Calculated properties

## BaIn2Te4 (Cccm)
r²SCAN+rVV10 results
volumetric mass density: 5.51 g cm⁻³
energy relative to competing phases: -56 meV atom⁻¹
atomisation energy per atom: 3.46 eV/atom

## Pd2Se3 (Pmmn, no. 59)
optB86b-vdW results
volumetric mass density: 6.31 g cm⁻³
energy relative to competing phases: 56 meV atom⁻¹
density of states at the Fermi level: 0.11 per eV per atom

## WZnAl2 (P4/nmm, no. 129)
DFT-PBEsol results
volumetric mass density: 8.71 g cm⁻³
energy relative to competing phases: 24 meV atom⁻¹
density of states at the Fermi level: 0.09 per eV per atom

## Ti7Sn4 (R-3m, no. 166)
r²SCAN+rVV10 results
volumetric mass density: 6.43 g cm⁻³
energy relative to competing phases: 34 meV atom⁻¹
atomisation energy per atom: 4.78 eV/atom
density of states at the Fermi level: 0.53 per eV per atom

## Y5UN6 (C2/m, no. 12)
DFT-PBEsol results
volumetric mass density: 7.52 g cm⁻³
energy relative to competing phases: -16 meV atom⁻¹
density of states at the Fermi level: 0.46 per eV per atom

## Zr3Ni2Zn9 (Immm, no. 71)
DFT-r2SCAN results
volumetric mass density: 7.66 g cm⁻³
energy relative to competing phases: 30 meV atom⁻¹
atomisation energy per atom: 3.14 eV/atom
density of states at the Fermi level: 0.54 per eV per atom

## NdMnO4 (I41/amd, no. 141)
DFT-r2SCAN results
volumetric mass density: 5.11 g cm⁻³
energy relative to competing phases: -33 meV atom⁻¹

## Bi(N3)3 (bismuth triazide) (R-3, no. 148)
r²SCAN+rVV10 results
volumetric mass density: 4.09 g cm⁻³
energy relative to competing phases: 577 meV atom⁻¹
atomisation energy per atom: 4.04 eV/atom